Computed values

| Crystal | Space group | Method | Result |
|---|---|---|---|
| Tl4CdV5O15Cl | P4 | r2SCAN | average net Bader charge per Tl atom 0.85 e; average net Bader charge per Cd atom 1.38 e; average net Bader charge per V atom 2.26 e; average net Bader charge per O atom -1.03 e; average net Bader charge per Cl atom -0.69 e |
| Sc3MgIr8 intermetallic | P3m1, trigonal | r2SCAN | average net Bader charge per Sc atom 1.68 e; average net Bader charge per Mg atom 1.64 e; average net Bader charge per Ir atom -0.83 e |
| SrYIO6 | P-31c, trigonal | r2SCAN | average net Bader charge per Sr atom 1.71 e; average net Bader charge per Y atom 2.27 e; average net Bader charge per I atom 3.66 e; average net Bader charge per O atom -1.27 e |
| Zn2Y (BaZnFe6O11) | - | r2SCAN+U | average net Bader charge per Ba atom 1.60 e; average net Bader charge per Zn atom 1.35 e; average net Bader charge per Fe atom 1.88 e; average net Bader charge per O atom -1.30 e |